We ran DFT (LDA) on the (010) face of PdIn2 in I4/mmm, tetragonal (9.1-Å-thick slab) (remark: doubtful: it includes the strain energy of another functional's geometry) and found that its surface energy per unit area is 0.91 J/m2. When the (010) face of Cd4SSe3 in Cm, monoclinic (4.3-Å-thick slab) is calculated with DFT-PBEsol, the surface energy per unit area is 0.29 J/m2. When the (010) face of Y3AlO6 in Cm, monoclinic (3.5-Å-thick slab) is calculated with revPBE (remark: doubtful: it includes the strain energy of another functional's geometry), the surface energy per unit area is 0.76 J/m2. We ran DFT-PBEsol on the (100) face of orthorhombic nickel germanide (10.6-Å-thick slab) and found that its surface energy per unit area is 2.03 J/m2.